bilayer of PtSSe (S-Pt-Se from the bottom) sliding from AbC AcB to AbC BaC stacking, stacking written from the bottom layer up, anion sites capitalized
functional: r2SCAN+rVV10
remark: not checked against measurements
activation energy for interlayer sliding from AbC AcB stacking: 19.49 meV per unit cell
peak interlayer shear stress out of AbC BaC stacking: 593 MPa